Calculated properties

Within MS2, Ca2Pt3Sn in R-3m is found to have a density of states within about 0.2 eV of the Fermi level of 0.452 states/eV per atom.

anti-CdI2-type Ti₂O (sheared by +3% between the [112̄0] and [11̄00] axes) was studied in rVV10, where its density of states within about 0.2 eV of the Fermi level equals 0.360 states/eV per atom, its mean Fermi velocity equals 3.747 10⁵ m/s, its energy relative to the unstrained cell equals 4.067 meV/atom and its shear stress equals 3.469 GPa.

Within DFT (r2SCAN), NbCoRuSi₂ in I4̄m2, tetragonal (at the lattice parameters of NbCoNiSi₂) is found to have a density of states within about 0.2 eV of the Fermi level of 0.618 states/eV per atom.

Within DFT (PBEsol), Pd₅ZnAs in P4/mmm, tetragonal is found to have a density of states within about 0.2 eV of the Fermi level of 0.414 states/eV per atom, a shear modulus (Hill average) of 61.36 GPa, a Young's modulus (Hill average) of 164.9 GPa, an elastic constant C11 of 234.9 GPa, an elastic constant C12 of 145.4 GPa and an elastic constant C13 of 148.8 GPa.